Formula & Symmetry & Method & Elastic constant C44 [GPa] \\
\hline
In$_{2}$GaSb$_{3}$ (indium gallium antimonide) & P3m1 & PBEsol & 20.86 \\